{"compound": "Ca2IrSi2", "space_group": "C2/m, #12", "method": "DFT (r2SCAN)", "density ρ [g/cc]": 5.33, "decomposition energy (negative if stable) [meV/atom]": 25, "cohesive energy Ec [eV atom⁻¹]": 4.90, "density of states at the Fermi level [per eV per atom]": 0.35}
{"compound": "copper thiophosphate", "space_group": "Pmn21, #31", "method": "DFT (PBE)", "density ρ [g/cc]": 4.12, "decomposition energy (negative if stable) [meV/atom]": -61, "cohesive energy Ec [eV atom⁻¹]": 3.56}